First-principles data

Compound  Symmetry  Case  Method  Remark  Result
Ag2PdSn  F-43m  -  MACE-MPA-0 (machine-learned potential)  without LO-TO splitting  top zone-centre optical mode 134 1/cm
γ-Si3N4  -  +1.5% biaxial strain in the (001) plane, other dimensions held  r2SCAN+D3(BJ)  doubtful  hole eff. mass (directional harmonic avg.) 0.757 m_e